| Compound | Space group | Case | Functional | Remark | Result |
|---|---|---|---|---|---|
| Cl2 I2 Zr1 | P2/c, #13 | - | HSE06+D3(BJ) | - | computed widest band gap in the vicinity of the Fermi level 3.015 eV; computed gap between the highest occupied and lowest unoccupied levels 3.015 eV |
| Al2 N6 Ti5 V3 | P3m1, #156 | Bi_{Ti} defect (site 2 of 5), 20% Bi | r2SCAN+D3(BJ)-ATM | doubtful | DOS within ~0.4 eV of EF 0.416 states/eV per atom |
| Pb1 Pt5 Si1 | P4/mmm, #123 | neutral Pt_{Si} defect, 28-atom cell, from the pure elements | r2SCAN+rVV10 | - | defect formation enthalpy ΔHf 4.21 eV |
| C3 N5 Ta3 W5 | Pm, #6 | neutral v_{C} defect (next to 3 Ta and 2 W), 32-atom cell | r2SCAN+SOC | - | DOS within ~0.4 eV of EF 0.361 states/eV per atom |